DFT results

* reaction Ru(cymene)* → Ru(cyclo[C(CH(CH2)(CH3))CHCHC(CH3)CHCH])* + H* on Ru(10-15), cymene: p-cymene: harmonic transition-state theory on RPBE//rev-vdW-DF2 log10(k$_1$/s⁻¹), forward step, T = 200 °C 11.0, log10(k$_1$/s⁻¹), forward step, T = 300 °C 11.3, log10(k$_1$/s⁻¹), forward step, T = 400 °C 11.6, log10 of the backward rate constant in site⁻¹ s⁻¹ at 300 °C and unit coverages 7.2